DFT results

compound & method & remark & formation energy relative to CH$_{4}$(g), NH$_{3}$(g) and H$_{2}$(g) [eV] \\
\hline
CH$_{2}$NC adsorption on Ni-terminated δ-Ni$_{2}$Si(100), axes ordered b < a < c & r2SCAN+rVV10//rev-vdW-DF2 & the same calculation in rev-vdW-DF2 missed its lab check & 3.60 \\